polar o-phase (Pca21) Hf₀.₅Zr₀.₅O₂ (001) film with 4 layers of metal ions and vacuum on both sides, polar axis c, Hf and Zr in alternate planes, with 2 H2O taken up on each face per 26 Å² cell / PBEsol on r²SCAN+rVV10 geometries (remark: not checked against measurements; includes the effect of the field from its faces' net charge; it may have no barrier to the lower form; only metastable) / excess energy per surface area (mean of both faces, relative to the crystal and free H2O at 0 K) -0.044 J/m² / energy relative to the bulk monoclinic (P21/c) phase and free H2O at 0 K 37.5 meV per cation
a free-standing (001) film of 4 cation layers cut from tetragonal (P42/nmc) HfO2, indexed on a 3.6 × 3.6 × 5.2 Å cell, in-plane lattice relaxed, with areas as cut, bare / PBEsol on r²SCAN+rVV10 geometries (remark: not checked against measurements; the film left that phase as it relaxed, and what it became depends on the search) / excess energy per surface area (mean of both faces, relative to the crystal) 0.791 J/m²